Computed values

Formula; Symmetry; Method; Result
As1 Fe1 O3; Pnma, No. 62; r2SCAN+U with spin-orbit coupling; "canting angle 0.50 °; weak moment per magnetic atom 0.044 μB"
Fe1 O3 Sb1; Pnma, No. 62; r2SCAN+U with spin-orbit coupling; "canting angle 0.51 °; weak moment per magnetic atom 0.043 μB"
Fe1 La3 Mn1 Se7; P63, No. 173; the calculation of canting by spin-orbit coupling (symmetry alone); "canting angle 0.00 °; weak moment per magnetic atom 0.000 μB; weak magnetisation μ0M 0 mT"